PBEsol+DMFT at 600 K with a fixed double counting, paramagnetic gives Ta3Al2C in P4132 a paramagnet's gap by DMFT of 0.0 eV, a mass enhancement by DMFT of 1.06, an electronic heat capacity coefficient γ by DMFT, per formula unit of 3.9 mJ/(mol K²), a largest instantaneous local moment along one axis by DMFT of 1.66 μB and a paramagnet's largest lasting local moment along one axis by DMFT of 0.07 μB. r2SCAN+rVV10 gives Cs2(N3)Cl in P4/mbm a net magnetic moment of 0.00 μB per atom.